Within DD-r²SCAN, an O-on-N substitution neighboring a P-on-Si substitution in beta-silicon nitride (ground-state structure at each charge state q) (remark: the pair may not be bound; not checked against measurements) is found to have an algebraically smallest eigenvalue of P_ij, the elastic dipole tensor, in the +2 charge state with E_F at the valence-band edge (positive if the crystal expands) of -7.4 eV, an intermediate principal value of the elastic dipole tensor (positive = expansive) for charge state +2, Fermi level at the VBM of -5.3 eV and a P_1 in the +2 charge state for E_F = E_v (elastic dipole principal values ordered P_1 ≥ P_2 ≥ P_3, positive for dilatation of the crystal) of -3.3 eV. The band of the wag of OH2 bonded to Hf (mixed with the rock of OH2 bonded to Hf; bend of OH bonded to two Hf; the lower in wavenumber of 2 such; one mode per cell) on hydroxylated monoclinic HfO2(-111), with 2.3 terminal OH, 2.3 bridging OH and 2.3 H2O per nm² (1.3 nm² cell) was studied in r²SCAN+rVV10, where its assigned motion's contribution to the vibrational band equals 30 %. An N atom (bonded to 3 C) of gaseous N,N-dimethylpropylamine (NMe2Pr) (molecule in vacuo) was studied in r²SCAN ΔSCF on r²SCAN+rVV10 geometries, where its nitrogen 1s ionisation energy referred to the vacuum level and calibrated against one measured line equals 404.51 eV, its N 1s core-level shift with respect to N bound to 3 H atoms in gaseous NH3 equals -1.01 eV, its N 1s BE shift, initial-state part (reference: N bonded to 3 H in gas-phase NH3) equals 0.39 eV and its N 1s BE shift due to final-state effects, referenced to N with 3 bonded H neighbors in NH3 vapor equals -1.40 eV. Within a collision-limit estimate on CCSD(T)//PBE0-D3(BJ), the gas-phase reaction La(vinyl)Cl2 → LaCl2 + vinyl (remark: not checked against measurements) is found to have a log10(k∞,max/s⁻¹) at 200 °C of -18.4, a log10(k∞,max/s⁻¹) at 300 °C of -11.9 and a log10(k∞,max/s⁻¹) at 400 °C of -7.4. Within HSE06+rVV10 on r²SCAN+rVV10 geometries, Y (single atom) / free-standing pristine 1L 1H-WS2 (remark: not checked against measurements; assumes that the spin changes freely) is found to have an activation energy for penetration of the sheet from the site where it lands of 4.90 eV. Within r²SCAN with half a core hole, an O atom (of a hydroxyl; neighbours Ga at 1.95 Å (which has 4 O), In at 2.24 Å (6 O), In at 2.57 Å (5 O); H at 0.969 Å; 0.97 Å from the defect) at interstitial H (charge +1; as a hydroxyl; nearest metals Ga at 2.5 Å, In at 2.6 Å, In at 2.8 Å, Zn at 2.8 Å and Ga at 2.8 Å) in InGaZnO4 with an amorphous structure (remark: such values missed their lab check; a learned potential made the glass) is found to have an O K-edge absorption onset shift relative to the same atom without the defect of 2.27 eV and an O K-edge XAS centroid shift vs. the same atom in the defect-free structure of 1.25 eV. a 180° ferroelectric domain wall lying in the (21-30) plane of wurtzite CdS (stepped IDB* (a kink each 2½ cells), propagating through movement of those kinks, under -3% c-plane biaxial strain) was studied in r2SCAN (remark: not checked against measurements), where its domain-wall energy equals 148.2 mJ/m², its ΔE‡ for a one-step displacement of the whole domain wall, per wall area equals 84.0 mJ/m² and its polarization difference across the domain wall equals 117.2 μC cm⁻². A Ga atom (bonded to 5 O; 3.46 Å from the defect) at an O vacancy holding two H (charge 0; as two H on metals; the missing O was bonded to 2 Ga and 2 Zn; nearest metals Zn at 1.8 Å, Ga at 2.0 Å, Ga at 2.1 Å, Zn at 2.3 Å and Ga at 3.3 Å) in amorphous GaZnO_x (Ga/Zn = 5/1) was studied in r2SCAN (remark: such values missed their lab check; a learned potential made the glass), where its ⁷¹Ga quadrupolar coupling constant C_Q equals -30.5 MHz and its η_Q equals 0.66. One Kr atom in amorphous-phase SiO2 (most favorable site in one cell, center to nearest glass atom 3.05 Å before insertion, shortest contact after insertion 3.13 Å for Kr–O) was studied in rev-vdW-DF2 on r²SCAN+rVV10 geometries (remark: not checked against measurements; a learned potential made the glass), where its ΔE_sol (free gas → dissolved state, negative if exothermic) equals -0.11 eV. the gas-phase dissociative electron attachment e⁻ + GaMe2Ph → GaMe2⁻ + Ph was studied in ωB97M-V//ωB97X-D3(BJ) (remark: not checked against measurements), where its thermodynamic threshold energy at 0 K equals 2.77 eV. The etch step *YF2 + *O + HF(g) + H2O(g) → *YF2-F + *O-H + H2O(g) (HF splitting its H-F bond over YF2 and O, with H2O as the proton's relay) on fluorinated bixbyite Y2O3(111), with 3.1 bridging F per nm² (1.94 nm^2 surface supercell) was studied in HSE06-D3(BJ)//r²SCAN+rVV10 (remark: not checked against measurements; no saddle was found; the barrier from the intact adsorbed state is unknown), where its maximum energy climb along the path through desorption, from any state to a later one equals 1.05 eV. Within PBEsol + Boltzmann transport with a constant mean free path, α-Ti (space group P63/mmc) (r2SCAN structure) (remark: the same calculation in r2SCAN missed its lab check; the lattice has imaginary phonons at 295 K in one or more functionals) is found to have an ordinary Hall coefficient R_0 at 295 K in a weak field parallel to a (negative for electron-like carriers) of -1.90 ×10⁻¹⁰ m³/C, an ordinary Hall resistivity per unit field ρ_H/B at 295 K for weak B along c (negative for electron-like conduction) of 0.509 ×10⁻¹⁰ m³/C and an orientationally averaged weak-field ordinary Hall coefficient at 295 K of -1.10 ×10⁻¹⁰ m³/C.